First-principles data

ZnEt2 adsorbed on Ir(111), with a quarter layer of O in fcc hollows (2×2), coverage 0.98 per nm², reacted: split into ZnC2H5 (on Ir) and C2H5 (on Ir), 1 Zn-C bond opened
functional: r2SCAN+rVV10
nonlocal dispersion contribution to the adsorption energy: -0.70 eV

HCl adsorption complex on clean Ti(0001), coverage 0.84 per nm², reacted: split into Cl (on Ti) and H (on Ti), 1 Cl-H bond opened
functional: r2SCAN+rVV10
remark: the slab's magnetism is unchecked; the slab's magnetism is probably much exaggerated
nonlocal dispersion contribution to the adsorption energy: -0.17 eV

H adatom on clean β-Ga2O3(010), 0.73/nm² coverage
functional: r2SCAN+rVV10
remark: a self-trapped state could be lower; the gap nearly closes, so it's sensitive to the cell and method; the surface is metastable, as it has a lower form
nonlocal dispersion contribution to the adsorption energy: -0.05 eV
zero-point energy change upon adsorption (ΔZPE): 0.29 eV
ω_max of the adsorbate (harmonic): 2150 cm^-1

atomic F adsorbed on 4H-SiC(0001), with one OH on each top Si atom, coverage 1.02 per nm²
functional: r2SCAN+rVV10
remark: a self-trapped state could be lower; the gap nearly closes, so it's sensitive to the cell and method; an idealized termination
nonlocal dispersion contribution to the adsorption energy: -0.06 eV
zero-point energy change upon adsorption (ΔZPE): 0.05 eV
ω_max of the adsorbate (harmonic): 338 cm^-1

HCl on clean NiO(100), coverage 0.73 per nm², reacted: split into Cl (on Ni) and H (on O), 1 Cl-H bond opened
functional: r2SCAN+rVV10
remark: no Hubbard U
nonlocal dispersion contribution to the adsorption energy: -0.15 eV

AlMe2(OiPr) adsorbed on hydroxylated rutile SnO2(110), with 4.7 terminal OH and 4.7 bridging OH per nm², coverage 0.78 per nm², reacted: AlC5H14O (with H from the surface, on O)
functional: r2SCAN+rVV10
nonlocal dispersion contribution to the adsorption energy: -0.51 eV

octafluorocyclobutane adsorbed on bare cubic TaN(100), distorted, coverage 0.65 per nm², reacted: split into C4F6 (on Ta) and 2 × F (on Ta), 2 C-F bonds opened
functional: r2SCAN+rVV10
remark: the thin slab distorts; the surface is metastable, as it has a lower form
nonlocal dispersion contribution to the adsorption energy: -0.48 eV

F adatom on clean InAs(110), 0.64/nm² coverage
functional: r2SCAN+rVV10
remark: a self-trapped state could be lower; the gap nearly closes, so it's sensitive to the cell and method
nonlocal dispersion contribution to the adsorption energy: -0.11 eV
zero-point energy change upon adsorption (ΔZPE): 0.05 eV
ω_max of the adsorbate (harmonic): 339 cm^-1